DFT results

hydroxylated monoclinic HfO2(001), with 7.6 bridging OH per nm², then modified (OH replaced by F: 5.7 per nm²), recoil ejection of HfF from the surface, kick along the outward normal to the group HfF as a whole with ligands that it shared with its neighbours, which has 4 Hf-O, 1 Hf-F and 1 F-Hf bonds to the surface and whose Hf lies 1.16 Å below the highest atom, 1.06 nm² cell at 0 K
functional: r2SCAN meta-GGA
remark: not checked against measurements
energy to remove a neutral HfF fragment to infinity without any relaxation: 20.67 eV

short-circuited Ru(0001)/ZrO2(111)/Ru(0001) capacitor with a polar Pca2_1 film, 6 cation planes thick, hcp Ru strained to fit the film, abrupt single-domain model, polarization counted from cubic fluorite, with 1/2 F added for each outermost cation at its top interface, polarized toward the top interface
functional: r2SCAN+rVV10
remark: not checked against measurements; rough, as the potential in the film isn't linear; the film became distorted at an interface
electric displacement field at the center of the film: 40.7 μC cm⁻²